{"formula": "RaEuHfSnO6", "sg": "F-43m", "xc": "r2SCAN meta-GGA", "net magnetization [T]": 0.57}